First-principles data

Calculations on WB6O12 [R-3] (temperature: 300) with Boltzmann equation in r2SCAN yield a directionally averaged lattice thermal conductivity κ_L at 300 K from the r2SCAN phonon BTE of 2.44 W/(m·K), a κ_lat along the lowest-conductivity axis (T = 300 K, r²SCAN) of 2.12 W/(m·K), a ratio of the largest to the smallest principal lattice thermal conductivity at 300 K calculated with r2SCAN of 1.5, a mean phonon Γ/ω (r2SCAN, 300 K) of 3.2 % and a Wigner coherence term as a fraction of the total lattice thermal conductivity at 300 K (r2SCAN, Boltzmann transport) of 14.33 %.
Calculations on CdI2-type SiS2 [P-3m1] (temperature: 300) with Boltzmann equation in r2SCAN+D4 yield a directionally averaged lattice thermal conductivity κ_L at 300 K from the r2SCAN phonon BTE of 25.18 W/(m·K), a minimum over directions of the lattice thermal conductivity (LTC) at 300 K using r²SCAN with a dispersion correction of 2.86 W/(m·K), a ratio of κ_L in the most conductive direction to that in the least conductive at 300 K (Boltzmann transport, r²SCAN) of 12.69, a mean relative phonon linewidth at 300 K (dispersion-corrected r2SCAN) of 1.0 % and a Wigner coherence term as a fraction of the total lattice thermal conductivity at 300 K (r2SCAN, Boltzmann transport) of 0.56 %.
Calculations on ZnGa2GeN4 [Pmn21] (temperature: 300) with Boltzmann equation in r2SCAN yield a directionally averaged lattice thermal conductivity κ_L at 300 K from the r2SCAN phonon BTE of 90.87 W/(m·K), a κ_lat along the lowest-conductivity axis (T = 300 K, r²SCAN) of 88.0 W/(m·K), a ratio of κ_L in the most conductive direction to that in the least conductive at 300 K (Boltzmann transport, r²SCAN) of 1.08, an average frequency-normalised phonon linewidth at 300 K (Boltzmann transport, r2SCAN) of 0.45 % and a Wigner coherence term as a fraction of the total lattice thermal conductivity at 300 K (r2SCAN, Boltzmann transport) of 0.29 %.
With Boltzmann equation in r2SCAN, we obtain for CdSc2O4 [Fd-3m] (temperature: 300) a directionally averaged lattice thermal conductivity κ_L at 300 K from the r2SCAN phonon BTE of 13.56 W/(m·K), a κ_lat along the lowest-conductivity axis (T = 300 K, r²SCAN) of 13.6 W/(m·K), a ratio of κ_L in the most conductive direction to that in the least conductive at 300 K (Boltzmann transport, r²SCAN) of 1.00, an average frequency-normalised phonon linewidth at 300 K (Boltzmann transport, r2SCAN) of 1.52 % and a Wigner coherence term as a fraction of the total lattice thermal conductivity at 300 K (r2SCAN, Boltzmann transport) of 5.14 %.
Calculations on LaCoTeO6 [P6322] (temperature: 300) with Boltzmann equation in r2SCAN yield a directionally averaged lattice thermal conductivity κ_L at 300 K from the r2SCAN phonon BTE of 12.23 W/(m·K), a lattice thermal conductivity along the least conductive direction at 300 K (BTE, r2SCAN) of 10.40 W/(m·K), a ratio of κ_L in the most conductive direction to that in the least conductive at 300 K (Boltzmann transport, r²SCAN) of 1.26, an average frequency-normalised phonon linewidth at 300 K (Boltzmann transport, r2SCAN) of 0.69 % and a Wigner coherence term as a fraction of the total lattice thermal conductivity at 300 K (r2SCAN, Boltzmann transport) of 1.73 %.
With Boltzmann equation in r2SCAN+rVV10, we obtain for Te8S [C2] (temperature: 300) (remark: relaxed again to a volume 8% smaller than its try's) a directionally averaged lattice thermal conductivity κ_L at 300 K from the r2SCAN phonon BTE of 1.10 W/(m·K), a lattice thermal conductivity along the least conductive direction at 300 K (BTE, r2SCAN) of 0.80 W/(m·K), a ratio of κ_L in the most conductive direction to that in the least conductive at 300 K (Boltzmann transport, r²SCAN) of 2.06, an average frequency-normalised phonon linewidth at 300 K (Boltzmann transport, r2SCAN) of 2.59 % and a Wigner coherence term as a fraction of the total lattice thermal conductivity at 300 K (r2SCAN, Boltzmann transport) of 7.87 %.
Calculations on CdCl2 [P-3m1] (temperature: 300) with Boltzmann equation in r2SCAN+rVV10 yield a directionally averaged lattice thermal conductivity κ_L at 300 K from the r2SCAN phonon BTE of 2.69 W/(m·K), a minimum over directions of the lattice thermal conductivity (LTC) at 300 K using r²SCAN with a dispersion correction of 0.87 W/(m·K), a ratio of κ_L in the most conductive direction to that in the least conductive at 300 K (Boltzmann transport, r²SCAN) of 4.15, a mean relative phonon linewidth at 300 K (dispersion-corrected r2SCAN) of 4.4 % and a Wigner coherence term as a fraction of the total lattice thermal conductivity at 300 K (r2SCAN, Boltzmann transport) of 4.48 %.
Calculations on ordered Sn0.4Ge0.6Te [R3m] (temperature: 300) with Boltzmann equation in r2SCAN+rVV10 yield a directionally averaged lattice thermal conductivity κ_L at 300 K from the r2SCAN phonon BTE of 1.62 W/(m·K), a lattice thermal conductivity along the least conductive direction at 300 K (BTE, r2SCAN) of 1.15 W/(m·K), a ratio of κ_L in the most conductive direction to that in the least conductive at 300 K (Boltzmann transport, r²SCAN) of 1.62, an average frequency-normalised phonon linewidth at 300 K (Boltzmann transport, r2SCAN) of 2.69 % and a Wigner coherence term as a fraction of the total lattice thermal conductivity at 300 K (r2SCAN, Boltzmann transport) of 15.79 %.
With Boltzmann equation in r2SCAN, we obtain for MgMn2Se2S [P3m1] (temperature: 300) (remark: without scattering by spins) a directionally averaged lattice thermal conductivity κ_L at 300 K from the r2SCAN phonon BTE of 7.98 W/(m·K), a κ_lat along the lowest-conductivity axis (T = 300 K, r²SCAN) of 5.89 W/(m·K) and a ratio of the largest to the smallest principal lattice thermal conductivity at 300 K calculated with r2SCAN of 1.5.
Calculations on cubic antiperovskite Sr3BiN (temperature: 300) with Boltzmann equation in r2SCAN yield a directionally averaged lattice thermal conductivity κ_L at 300 K from the r2SCAN phonon BTE of 2.91 W/(m·K), a lattice thermal conductivity along the least conductive direction at 300 K (BTE, r2SCAN) of 2.91 W/(m·K), a ratio of κ_L in the most conductive direction to that in the least conductive at 300 K (Boltzmann transport, r²SCAN) of 1.00, an average frequency-normalised phonon linewidth at 300 K (Boltzmann transport, r2SCAN) of 3.30 % and a Wigner coherence term as a fraction of the total lattice thermal conductivity at 300 K (r2SCAN, Boltzmann transport) of 8.00 %.
Calculations on CrVO2(OH)2 [C2/m] (temperature: 300) with Boltzmann equation in r2SCAN+rVV10 (remark: without scattering by spins) yield a directionally averaged lattice thermal conductivity κ_L at 300 K from the r2SCAN phonon BTE of 52.69 W/(m·K), a minimum over directions of the lattice thermal conductivity (LTC) at 300 K using r²SCAN with a dispersion correction of 26.25 W/(m·K) and a ratio of κ_L in the most conductive direction to that in the least conductive at 300 K (Boltzmann transport, r²SCAN) of 2.57.
With Boltzmann equation in r2SCAN, we obtain for Rh2O3 [Pbcn] (temperature: 300, grain: 20) a directionally averaged lattice thermal conductivity κ_L at 300 K from the r2SCAN phonon BTE of 48.11 W/(m·K), a lattice thermal conductivity along the least conductive direction at 300 K (BTE, r2SCAN) of 43.62 W/(m·K), a ratio of κ_L in the most conductive direction to that in the least conductive at 300 K (Boltzmann transport, r²SCAN) of 1.17, an average frequency-normalised phonon linewidth at 300 K (Boltzmann transport, r2SCAN) of 0.39 %, a Wigner coherence term as a fraction of the total lattice thermal conductivity at 300 K (r2SCAN, Boltzmann transport) of 0.55 % and an isotropically averaged lattice contribution to the thermal conductivity for a crystallite size of 20 nm at 300 K (DFT, r2SCAN) of 9.5 W/(m·K).
With Boltzmann equation in r2SCAN, we obtain for Bi3Cu9Cd3SnS13 [R3] (temperature: 300) a directionally averaged lattice thermal conductivity κ_L at 300 K from the r2SCAN phonon BTE of 0.79 W/(m·K), a lattice thermal conductivity along the least conductive direction at 300 K (BTE, r2SCAN) of 0.78 W/(m·K), a ratio of κ_L in the most conductive direction to that in the least conductive at 300 K (Boltzmann transport, r²SCAN) of 1.06, a mean phonon Γ/ω (r2SCAN, 300 K) of 4.5 % and a r2SCAN coherence fraction κ_C/(κ_P + κ_C) at 300 K of 27 %.
With Boltzmann equation in r2SCAN, we obtain for ZnAl2GeN4 [Pmn21] (temperature: 300) a directionally averaged lattice thermal conductivity κ_L at 300 K from the r2SCAN phonon BTE of 72.20 W/(m·K), a κ_lat along the lowest-conductivity axis (T = 300 K, r²SCAN) of 64.0 W/(m·K), a ratio of κ_L in the most conductive direction to that in the least conductive at 300 K (Boltzmann transport, r²SCAN) of 1.20, an average frequency-normalised phonon linewidth at 300 K (Boltzmann transport, r2SCAN) of 0.44 % and a Wigner coherence term as a fraction of the total lattice thermal conductivity at 300 K (r2SCAN, Boltzmann transport) of 0.23 %.
Calculations on Li2HgSnTe4 [I-42m] (temperature: 300) with Boltzmann equation in r2SCAN+rVV10 yield a directionally averaged lattice thermal conductivity κ_L at 300 K from the r2SCAN phonon BTE of 1.36 W/(m·K), a lattice thermal conductivity along the least conductive direction at 300 K (BTE, r2SCAN) of 0.93 W/(m·K), a ratio of κ_L in the most conductive direction to that in the least conductive at 300 K (Boltzmann transport, r²SCAN) of 1.68, an average frequency-normalised phonon linewidth at 300 K (Boltzmann transport, r2SCAN) of 3.37 % and a Wigner coherence term as a fraction of the total lattice thermal conductivity at 300 K (r2SCAN, Boltzmann transport) of 4.34 %.
Calculations on BeGaNS [P3m1] (temperature: 300, grain: 20) with Boltzmann equation in r2SCAN yield a directionally averaged lattice thermal conductivity κ_L at 300 K from the r2SCAN phonon BTE of 68.61 W/(m·K), a lattice thermal conductivity along the least conductive direction at 300 K (BTE, r2SCAN) of 30.67 W/(m·K), a ratio of κ_L in the most conductive direction to that in the least conductive at 300 K (Boltzmann transport, r²SCAN) of 2.85, an average frequency-normalised phonon linewidth at 300 K (Boltzmann transport, r2SCAN) of 0.29 %, a Wigner coherence term as a fraction of the total lattice thermal conductivity at 300 K (r2SCAN, Boltzmann transport) of 0.38 % and an isotropically averaged lattice contribution to the thermal conductivity for a crystallite size of 20 nm at 300 K (DFT, r2SCAN) of 12.5 W/(m·K).
Calculations on In4Se2S [Pnnm] (temperature: 300) with Boltzmann equation in r2SCAN+rVV10 yield a directionally averaged lattice thermal conductivity κ_L at 300 K from the r2SCAN phonon BTE of 0.96 W/(m·K), a lattice thermal conductivity along the least conductive direction at 300 K (BTE, r2SCAN) of 0.61 W/(m·K), a ratio of κ_L in the most conductive direction to that in the least conductive at 300 K (Boltzmann transport, r²SCAN) of 2.36, an average frequency-normalised phonon linewidth at 300 K (Boltzmann transport, r2SCAN) of 3.10 % and a Wigner coherence term as a fraction of the total lattice thermal conductivity at 300 K (r2SCAN, Boltzmann transport) of 14.00 %.
With Boltzmann equation in r2SCAN, we obtain for ZrSnO4 [Pmmm] (temperature: 300) a directionally averaged lattice thermal conductivity κ_L at 300 K from the r2SCAN phonon BTE of 23.69 W/(m·K), a κ_lat along the lowest-conductivity axis (T = 300 K, r²SCAN) of 19.8 W/(m·K), a ratio of κ_L in the most conductive direction to that in the least conductive at 300 K (Boltzmann transport, r²SCAN) of 1.55, an average frequency-normalised phonon linewidth at 300 K (Boltzmann transport, r2SCAN) of 1.34 % and a Wigner coherence term as a fraction of the total lattice thermal conductivity at 300 K (r2SCAN, Boltzmann transport) of 2.04 %.
With Boltzmann equation in r2SCAN, we obtain for LaAl3O6 [C2/m] (temperature: 300) a directionally averaged lattice thermal conductivity κ_L at 300 K from the r2SCAN phonon BTE of 15.49 W/(m·K), a κ_lat along the lowest-conductivity axis (T = 300 K, r²SCAN) of 11.96 W/(m·K), a ratio of the largest to the smallest principal lattice thermal conductivity at 300 K calculated with r2SCAN of 1.5, a mean phonon Γ/ω (r2SCAN, 300 K) of 1.2 % and a Wigner coherence term as a fraction of the total lattice thermal conductivity at 300 K (r2SCAN, Boltzmann transport) of 3.77 %.
With Boltzmann equation in r2SCAN, we obtain for wurtzite BeO (temperature: 300, grain: 20) a directionally averaged lattice thermal conductivity κ_L at 300 K from the r2SCAN phonon BTE of 379.22 W/(m·K), a lattice thermal conductivity along the least conductive direction at 300 K (BTE, r2SCAN) of 376.24 W/(m·K), a ratio of κ_L in the most conductive direction to that in the least conductive at 300 K (Boltzmann transport, r²SCAN) of 1.01, an average frequency-normalised phonon linewidth at 300 K (Boltzmann transport, r2SCAN) of 0.18 %, a Wigner coherence term as a fraction of the total lattice thermal conductivity at 300 K (r2SCAN, Boltzmann transport) of 0.03 % and an isotropically averaged lattice contribution to the thermal conductivity for a crystallite size of 20 nm at 300 K (DFT, r2SCAN) of 55.8 W/(m·K). Experiment gives it a thermal conductivity of 2.1 W/(cm K) (density 2.8 g/cm3).
With Boltzmann equation in r2SCAN, we obtain for cubic ZrOS (temperature: 300) a directionally averaged lattice thermal conductivity κ_L at 300 K from the r2SCAN phonon BTE of 9.24 W/(m·K), a κ_lat along the lowest-conductivity axis (T = 300 K, r²SCAN) of 9.20 W/(m·K), a ratio of κ_L in the most conductive direction to that in the least conductive at 300 K (Boltzmann transport, r²SCAN) of 1.00, an average frequency-normalised phonon linewidth at 300 K (Boltzmann transport, r2SCAN) of 0.80 % and a Wigner coherence term as a fraction of the total lattice thermal conductivity at 300 K (r2SCAN, Boltzmann transport) of 2.00 %.
With Boltzmann equation in r2SCAN, we obtain for Sc2PdB3C3Bi [R3] (temperature: 300) a directionally averaged lattice thermal conductivity κ_L at 300 K from the r2SCAN phonon BTE of 18.29 W/(m·K), a κ_lat along the lowest-conductivity axis (T = 300 K, r²SCAN) of 3.17 W/(m·K), a ratio of the largest to the smallest principal lattice thermal conductivity at 300 K calculated with r2SCAN of 8.1, a mean phonon Γ/ω (r2SCAN, 300 K) of 1.1 % and a Wigner coherence term as a fraction of the total lattice thermal conductivity at 300 K (r2SCAN, Boltzmann transport) of 1.27 %.
Calculations on Mn2TiO6 [P42/mnm] (temperature: 300) with Boltzmann equation in r2SCAN (remark: without scattering by spins) yield a directionally averaged lattice thermal conductivity κ_L at 300 K from the r2SCAN phonon BTE of 20.03 W/(m·K), a lattice thermal conductivity along the least conductive direction at 300 K (BTE, r2SCAN) of 16.93 W/(m·K) and a ratio of κ_L in the most conductive direction to that in the least conductive at 300 K (Boltzmann transport, r²SCAN) of 1.55.
Calculations on K4In4Ge19 [P-43n] (temperature: 300) with Boltzmann equation in r2SCAN yield a directionally averaged lattice thermal conductivity κ_L at 300 K from the r2SCAN phonon BTE of 2.77 W/(m·K), a lattice thermal conductivity along the least conductive direction at 300 K (BTE, r2SCAN) of 2.77 W/(m·K), a ratio of κ_L in the most conductive direction to that in the least conductive at 300 K (Boltzmann transport, r²SCAN) of 1.00, a mean phonon Γ/ω (r2SCAN, 300 K) of 1.2 % and a Wigner coherence term as a fraction of the total lattice thermal conductivity at 300 K (r2SCAN, Boltzmann transport) of 8.57 %.
With Boltzmann equation in r2SCAN, we obtain for CuMgHg2GaTe5 [C2] (temperature: 300) a directionally averaged lattice thermal conductivity κ_L at 300 K from the r2SCAN phonon BTE of 0.66 W/(m·K), a lattice thermal conductivity along the least conductive direction at 300 K (BTE, r2SCAN) of 0.34 W/(m·K), a ratio of κ_L in the most conductive direction to that in the least conductive at 300 K (Boltzmann transport, r²SCAN) of 2.53, an average frequency-normalised phonon linewidth at 300 K (Boltzmann transport, r2SCAN) of 4.77 % and a Wigner coherence term as a fraction of the total lattice thermal conductivity at 300 K (r2SCAN, Boltzmann transport) of 17.58 %.
With Boltzmann equation in r2SCAN, we obtain for BaCuScS3 [Cmcm] a directionally averaged lattice thermal conductivity κ_L at 300 K from the r2SCAN phonon BTE of 3.15 W/(m·K), a lattice thermal conductivity along the least conductive direction at 300 K (BTE, r2SCAN) of 2.37 W/(m·K), a ratio of κ_L in the most conductive direction to that in the least conductive at 300 K (Boltzmann transport, r²SCAN) of 1.82, an average frequency-normalised phonon linewidth at 300 K (Boltzmann transport, r2SCAN) of 2.18 % and a Wigner coherence term as a fraction of the total lattice thermal conductivity at 300 K (r2SCAN, Boltzmann transport) of 5.81 %.
With Boltzmann equation in r2SCAN, we obtain for calcite-type AlBO3 (temperature: 300) a directionally averaged lattice thermal conductivity κ_L at 300 K from the r2SCAN phonon BTE of 44.32 W/(m·K), a lattice thermal conductivity along the least conductive direction at 300 K (BTE, r2SCAN) of 42.54 W/(m·K), a ratio of κ_L in the most conductive direction to that in the least conductive at 300 K (Boltzmann transport, r²SCAN) of 1.06, an average frequency-normalised phonon linewidth at 300 K (Boltzmann transport, r2SCAN) of 0.55 % and a Wigner coherence term as a fraction of the total lattice thermal conductivity at 300 K (r2SCAN, Boltzmann transport) of 1.03 %.
With Boltzmann equation in r2SCAN, we obtain for spinel MgGa2O4 [Fd-3m] (temperature: 300) a directionally averaged lattice thermal conductivity κ_L at 300 K from the r2SCAN phonon BTE of 22.47 W/(m·K), a κ_lat along the lowest-conductivity axis (T = 300 K, r²SCAN) of 22.5 W/(m·K), a ratio of κ_L in the most conductive direction to that in the least conductive at 300 K (Boltzmann transport, r²SCAN) of 1.00, an average frequency-normalised phonon linewidth at 300 K (Boltzmann transport, r2SCAN) of 1.43 % and a Wigner coherence term as a fraction of the total lattice thermal conductivity at 300 K (r2SCAN, Boltzmann transport) of 3.58 %. In the lab, it shows a thermal conductivity of 16.26 W/(m K) (spinel, single crystal, 298 K).
Calculations on CaCuPt2O6 [Cmmm] (temperature: 300) with Boltzmann equation in r2SCAN (remark: without scattering by spins) yield a directionally averaged lattice thermal conductivity κ_L at 300 K from the r2SCAN phonon BTE of 38.23 W/(m·K), a lattice thermal conductivity along the least conductive direction at 300 K (BTE, r2SCAN) of 25.65 W/(m·K) and a ratio of κ_L in the most conductive direction to that in the least conductive at 300 K (Boltzmann transport, r²SCAN) of 2.22.
With Boltzmann equation in r2SCAN+rVV10, we obtain for ZnPo [F-43m] (temperature: 300) a directionally averaged lattice thermal conductivity κ_L at 300 K from the r2SCAN phonon BTE of 10.84 W/(m·K), a lattice thermal conductivity along the least conductive direction at 300 K (BTE, r2SCAN) of 10.84 W/(m·K), a ratio of κ_L in the most conductive direction to that in the least conductive at 300 K (Boltzmann transport, r²SCAN) of 1.00, a mean relative phonon linewidth at 300 K (dispersion-corrected r2SCAN) of 1.0 % and a Wigner coherence term as a fraction of the total lattice thermal conductivity at 300 K (r2SCAN, Boltzmann transport) of 0.89 %.
With Boltzmann equation in r2SCAN+rVV10, we obtain for ordered Hg0.25Cd0.5Zn0.25Se [I-42m] (temperature: 300) a directionally averaged lattice thermal conductivity κ_L at 300 K from the r2SCAN phonon BTE of 1.34 W/(m·K), a lattice thermal conductivity along the least conductive direction at 300 K (BTE, r2SCAN) of 1.33 W/(m·K), a ratio of κ_L in the most conductive direction to that in the least conductive at 300 K (Boltzmann transport, r²SCAN) of 1.00, a mean relative phonon linewidth at 300 K (dispersion-corrected r2SCAN) of 3.6 % and a Wigner coherence term as a fraction of the total lattice thermal conductivity at 300 K (r2SCAN, Boltzmann transport) of 8.11 %.
With Boltzmann equation in r2SCAN, we obtain for chalcopyrite ZnGeN2 (temperature: 300, grain: 20) a directionally averaged lattice thermal conductivity κ_L at 300 K from the r2SCAN phonon BTE of 64.12 W/(m·K), a lattice thermal conductivity along the least conductive direction at 300 K (BTE, r2SCAN) of 61.54 W/(m·K), a ratio of κ_L in the most conductive direction to that in the least conductive at 300 K (Boltzmann transport, r²SCAN) of 1.13, an average frequency-normalised phonon linewidth at 300 K (Boltzmann transport, r2SCAN) of 0.65 %, a Wigner coherence term as a fraction of the total lattice thermal conductivity at 300 K (r2SCAN, Boltzmann transport) of 0.51 % and an isotropically averaged lattice contribution to the thermal conductivity for a crystallite size of 20 nm at 300 K (DFT, r2SCAN) of 8.2 W/(m·K).